Computed values

Calculations on a Ga atom (bonded to 4 O; 3.74 Å from the defect) at an O vacancy (charge 0; the missing O was bonded to 3 Ga and 1 Zn; nearest metals Ga at 1.4 Å, Ga at 1.8 Å, Zn at 2.6 Å, Ga at 2.8 Å and Ga at 3.5 Å) in a-GaZnO (Ga:Zn = 5:1) with r²SCAN (remark: not checked against measurements; a learned potential made the glass; includes a lasting rearrangement of the glass; with the core hole its sign may differ) yield a Ga 1s BE shift (initial state only) vs. mean Ga BE of the defect-free film of 0.18 eV and a change in the atom's initial-state Ga 1s binding energy on introducing the defect of 0.02 eV.